* Fe$_{6}$Co$_{3}$PdNi$_{2}$ in P4/mmm, No. 123: DFT (PBEsol) elastic constant C13 199.9 GPa, elastic constant C33 264.5 GPa, elastic constant C44 118.6 GPa, largest spin moment on one atom 2.808 μB, Poisson's ratio (Hill average) 0.347, longitudinal speed of sound in a polycrystal 5.732 km/s
* Pd$_{2}$CuGa in P4/mmm, No. 123: hybrid DFT (HSE06) elastic constant C13 138.7 GPa, elastic constant C33 192.6 GPa, elastic constant C44 81.41 GPa, Poisson's ratio (Hill average) 0.333, longitudinal speed of sound in a polycrystal 4.797 km/s, transverse speed of sound in a polycrystal 2.402 km/s
* RbTlSc2Te4 in P-6m2: DFT (r2SCAN) elastic constant C13 21.03 GPa, elastic constant C33 62.72 GPa, elastic constant C44 20.71 GPa, Poisson's ratio (Hill average) 0.255, longitudinal speed of sound in a polycrystal 3.304 km/s, transverse speed of sound in a polycrystal 1.894 km/s
* AgAlSiO4 in I-4: DFT-LDA elastic constant C13 82.45 GPa, elastic constant C33 121.9 GPa, elastic constant C44 30.57 GPa, Poisson's ratio (Hill average) 0.362, longitudinal speed of sound in a polycrystal 5.607 km/s, transverse speed of sound in a polycrystal 2.611 km/s
* YCo$_{2}$Sb$_{2}$ in I4/mmm, No. 139: DFT (r2SCAN) elastic constant C13 83.66 GPa, elastic constant C33 171.0 GPa, elastic constant C44 43.87 GPa, largest spin moment on one atom 0.984 μB, orbital moment of the most magnetic element 0.054 μB, Poisson's ratio (Hill average) 0.328
* Pt$_{4}$Ni$_{4}$Ga in I4/mmm, No. 139: DFT (r2SCAN) elastic constant C13 181.4 GPa, elastic constant C33 314.1 GPa, elastic constant C44 122.1 GPa, largest spin moment on one atom 0.782 μB, Poisson's ratio (Hill average) 0.322, longitudinal speed of sound in a polycrystal 4.773 km/s
* PtPdGeSi in P4mm, No. 99: DFT (r2SCAN) elastic constant C13 121.2 GPa, elastic constant C33 362.4 GPa, elastic constant C44 72.62 GPa, Poisson's ratio (Hill average) 0.322, longitudinal speed of sound in a polycrystal 4.714 km/s, transverse speed of sound in a polycrystal 2.413 km/s
* Ac$_{2}$SH$_{4}$ in R$\bar{3}$m, No. 166: DFT (r2SCAN) elastic constant C13 29.96 GPa, elastic constant C33 121.0 GPa, elastic constant C44 30.40 GPa, Poisson's ratio (Hill average) 0.245, longitudinal speed of sound in a polycrystal 4.202 km/s, transverse speed of sound in a polycrystal 2.443 km/s